DFT results

According to hybrid DFT (HSE06), Tc on Ge's site in rutile GeO2 in P42/mnm (in its lowest form at each charge) (remark: the supercell may bias an open shell's anisotropy; not checked against measurements) has a transition level above the valence band top at a hydrostatic volume change of -1.5% (+1/0) of 1.346 eV, a transition level above the valence band top at a hydrostatic volume change of +1.5% (+1/0) of 1.294 eV, a transition level above the valence band top at -2% biaxial strain in the (001) plane (+1/0) of 1.387 eV, a transition level above the valence band top at +2% biaxial strain in the (001) plane (+1/0) of 1.322 eV, a transition level above the valence band top at -1% strain under uniaxial stress along [100] (+1/0) of 1.329 eV and a transition level above the valence band top at +1% strain under uniaxial stress along [100] (+1/0) of 1.319 eV.

At the hybrid DFT (HSE06) level, a Co interstitial in disilicon dinitride oxide in Cmc2₁ (remark: a lower state may be missing; less sure for a partly filled d or f shell; a charge may not be stable; the carriers may be the host's own; the host's gap may be too narrow; this method missed its lab check) shows a transition level below conduction band (-2/-3) of 0.10 eV.